First-principles data

Compound & Space group & Case & Method & Remark & ¹⁷O isotropic hyperfine coupling constant [MHz] & Electron–nuclear dipolar coupling constant T for ¹⁷O (A∥ = A$_{iso}$ + 2T) [MHz] & Integrated spin magnetization in the atom's Voronoi volume [electrons] \\
\hline
α-aluminum oxide & R$\bar{3}$c & iridium substitutional on aluminum, charge -3, spin 1/2, about C1 symmetry, nucleus: O with 3 Al at 1.80 to 1.87 Å and 1 Ir at 2.25 Å, 2.25 Å from the atom with the most spin & DD-PBE0 on HSE06 geometries & this charge is never the stable one & -80.6 & -14.6 & 0.086 \\